DFT results

1. ordered Sn0.125Si0.875C (space group No. 5): HISS+SOC calculated widest band gap in the vicinity of the Fermi level 2.818 eV, calculated highest occupied to lowest unoccupied eigenvalue gap 2.818 eV
2. Au2InSn, (100) film, about 8 Å thick ({11-20} on the underlying hexagonal axes), with Ag for the outermost In: r²SCAN workfunction 4.48 eV
3. Al4 Ta2 Zr1 (space group No. 139), (101) facet, 4.2 Å film: PET-OMat-S (machine-learned potential) E_surf 1.76 J/m^2
4. Ga6 Pt1 Sr1 (space group No. 123): HSE06 DOS near E_F (about ±0.4 eV) 0.239 states/eV per atom
5. Co3 Fe3 Hf4 Mn2 (space group No. 2): BEEF-vdW (remark: doubtful: it includes the strain energy of another functional's geometry) heat of formation -0.28 eV per atom
6. Hf1 O7 Si2 V1 (space group No. 5), He_i⁰ defect, 33-atom cell: r2SCAN+D3(BJ)-ATM total magnetization of the cell 9 μB, largest single-site spin moment (m_max) 2.392 μB
7. B1 Ru1 (space group No. 71), (010) facet, 4.9 Å film: r2SCAN+SOC calculated band gap E_g 0.00 eV
8. Mo5 V4 (space group No. 12), (110) facet, 11.2 Å film: HSE06 DOS near E_F (about ±0.2 eV) 0.622 states/eV per atom
9. stannite Cu2CdGeTe4, In_Cd defect, 1 in 5: r2SCAN+SOC (remark: doubtful: it includes the strain energy of another functional's geometry) substitution energy E_sub 0.32 eV
10. In1 La2 Pd2 (space group No. 127), Pt_Pd defect, 1 in 12: r2SCAN-L (remark: doubtful: it includes the strain energy of another functional's geometry) substitution energy E_sub -0.74 eV
11. Cs1 F1 Sr1 Te1 (space group No. 129): vdW-DF3-opt2 c44 7.57 GPa, largest normal-mode wavenumber at the simulation cell's Brillouin-zone center 238.5 cm-1, isotropic Poisson ratio (VRH) 0.337, longitudinal wave velocity of the polycrystalline aggregate 2.896 km s⁻¹, v_t (polycrystal) 1.436 km s⁻¹, Θ_D (elastic) 153.1 K
12. Hf1 S4 Sb1 (space group No. 12), atomically thin sheet, 1 layer: mTASK DOS near E_F (about ±0.2 eV) 0.299 states/eV per atom
13. Al2 As1 In2 Sb3 (space group No. 1), (010) facet, 6.6 Å film: HSE06 ionization potential 5.17 eV
14. Al5 Cu2 (space group No. 166), V_Cu⁰ defect, 49-atom cell: HSE06 DOS near E_F (about ±0.4 eV) 0.285 states/eV per atom
15. Ca2 S4 Si1 (space group No. 70), (010) facet, 11.9 Å film: r2SCAN+D3(BJ)-ATM ionization potential 6.18 eV
16. As3 S1 Sn4 (space group No. 65), S_Sn⁰ defect (next to 5 As and 1 S), 32-atom cell: r²SCAN average outward displacement of the defect's nearest neighbors 0.050 Å, largest displacement of a host atom 0.284 Å
17. CaMgLa2 (space group P4/mmm), (110) surface, 11.3 Å film: WC workfunction 2.18 eV
18. Mg1 Pb7 Se8 (space group No. 12), Sb_Se defect (site 4 of 4), 6.25% Sb: PBEsol calculated widest band gap in the vicinity of the Fermi level 0.214 eV, calculated highest occupied to lowest unoccupied eigenvalue gap 0.000 eV
19. Co4 Ga3 Sn1 (space group No. 166), Co_Ga⁰ defect (8-fold site), 32-atom cell, from the pure elements: r²SCAN defect formation energy 0.36 eV
20. Zn3Al2Se6 (space group R3), Sc substituting for Al (site 1 of 2), 1 in 8: HSE06 calculated widest band gap in the vicinity of the Fermi level 2.810 eV, calculated highest occupied to lowest unoccupied eigenvalue gap 2.810 eV
21. Bi1 Sc2 Se1 (space group No. 166), In_Sc defect, 1 in 14: HSE06 DOS near E_F (about ±0.4 eV) 0.375 states/eV per atom
22. Co3 Ge3 Ti2 W1 (space group No. 38): HSE06 DOS near E_F (about ±0.2 eV) 0.394 states/eV per atom, spin polarization near E_F 9.04 %, largest single-site spin moment (m_max) 1.611 μB
23. Bi2 Mg1 Zr6 (space group No. 157), Mg_i⁰ defect, 27-atom cell, from the pure elements: PBEsol defect formation energy 2.81 eV
24. Pd12 Sn3 Ta1 (space group No. 123), Sb_Sn defect (site 2 of 2), 1 in 6: PET-OMAD-S (machine-learned potential) substitution energy E_sub 0.61 eV